Q: What does TASK give for an O vacancy in the interfacial region between Al₂O₃ and the As-terminated In₀.₅Ga₀.₅As(001) substrate (interface 1 (upper In₀.₅Ga₀.₅As(001), As-terminated, against Al₂O₃) + 1.8 Å into a-Al₂O₃, site with 4 bonded Al) (remark: one site in one model; one charge is only metastable; the carrier is trapped on other atoms nearby; the same calculation in HSE06 missed its lab check)?
A: The +1/0 CTL relative to the In₀.₅Ga₀.₅As VBM is -0.32 eV.

Task: estimate the TASK result for a missing indium atom near the interface of In₀.₅Ga₀.₅As coherently grown on InP(001) (in InP, 3.7 Å from interface 1, bonded to 4 P atoms) (remark: one site in one model; the defect moves or rebonds away from this site; the same calculation in HSE06 missed its lab check).
Answer: +1/-3 CTL relative to the In₀.₅Ga₀.₅As VBM 0.43 eV